Computed values

compound	symmetry	system	theory	calculated band gap E_g [eV]
trigonal intermetallic Ti3TaNb2Ru6(10-10) surface	P-3m1	film 11.4 angstroms in thickness	HISS	0.00